Q: What does RPBE give for a P adatom on Al(110) (remark: not checked against measurements)?
A: The adatom adsorption energy, E_ads = E(slab+atom) − E(slab) − E(atom) is -4.201 eV.